Calculated properties

HSE gives Ta2Pt2Se5Te3 (space group P3m1) (remark: doubtful: it includes the strain energy of another functional's geometry) a formation energy of -0.50 eV/atom.
MS1 predicts that Ca2CuO3 (space group Immm) has a density of states N(E) averaged over approximately EF ± 0.2 eV of 0.114 states/eV per atom.
r²SCAN predicts that Cr4NiGaS8 (space group F-43m) has a mean atomic volume of 17.4 A^3/atom.
rMGGAC predicts that Ga6Al2Se5S3 (space group P3m1) has a theoretical Eg (direct) of 2.595 eV.
GGA-PBEsol predicts that Mg4Pd3Cd (space group R-3m) has a mean atomic volume of 16.6 A^3/atom.
HSE predicts that TiSiC2 (space group P63mc) ([0001], [11-20] shear strain component = +1.2%) has a theoretical Eg (direct) of 1.886 eV.
r²SCAN gives Nb2Co3Al (space group P4/mmm) a mass density of 8.309 g cm⁻³, a mean distance to the closest neighbouring atom of 2.552 Å, a unit-cell edge length a of 2.776 Å, a c-axis lattice parameter of 10.10 Å and a ⟨d⟩ from the Nb site to its 14 NNs of 2.804 Å.
GGA-PBEsol predicts that Co2TaAl (space group P4/mmm) has an elastic stiffness c13 of 163.5 GPa, an elastic stiffness c33 of 326.9 GPa, an elastic stiffness c44 of 123.9 GPa, a polycrystalline Poisson's ratio ν (Hill average) of 0.303, a vL (polycrystal) of 5.677 km s⁻¹ and an aggregate shear-wave velocity VS of 3.019 km s⁻¹.
PBEsol+DMFT predicts that SrRuN3 (space group Cmcm) has a largest persistent d-electron local moment in the paramagnet of 0.049 μB, a maximum equal-time d-shell moment of 1.578 μB and a quasiparticle mass enhancement of 1.075.
SevenNet-0 (machine-learned potential) predicts that Y2ScBiS6 (space group C2/m) has a formation energy of -1.58 eV/atom.
MACE-MPA-0+D3(BJ) (machine-learned potential) gives CI3F (space group Pnma) (at 6 GPa) a mean atomic volume of 24.8 A^3/atom.
r2SCAN+D3(BJ)-ATM gives C2H6IN (space group Pbca) a mean atomic volume of 12.5 A^3/atom.